DFT results

1. Ta$_3$AlC$_2$ in P6$_3$/mmc, hexagonal, r²SCAN geometry: LAK ballistic conductance per unit area across the (0001) plane 0.0720 ×10¹⁵ S/m², ballistic conductance per unit area across the (10-10) plane 0.0892 ×10¹⁵ S/m², ballistic conductance per unit area across the (11-20) plane 0.0903 ×10¹⁵ S/m², ballistic conductance per unit area across the (10-11) plane 0.0890 ×10¹⁵ S/m²
2. Zr$_5$Sn$_3$N in P6$_3$/mcm, hexagonal, r²SCAN geometry: DFT-PBEsol ballistic conductance per unit area across the (0001) plane 0.359 ×10¹⁵ S/m², ballistic conductance per unit area across the (10-10) plane 0.247 ×10¹⁵ S/m², ballistic conductance per unit area across the (11-20) plane 0.251 ×10¹⁵ S/m², ballistic conductance per unit area across the (10-11) plane 0.335 ×10¹⁵ S/m²